DFT results

Q: What does RPBE on rescaled r²SCAN geometries give for the V_Si–He complex in Ni3Si (trinickel silicide) in Pm-3m, cubic (remark: not checked against measurements)?
A: The log10 of the vacancy concentration per host atom required to trap 50% of the He at 100 °C is -46.1, the log10 of the vacancy concentration per host atom required to trap 50% of the He at 400 °C is -25.6 and the log10 of the vacancy concentration per host atom required to trap 50% of the He at 800 °C is -16.1.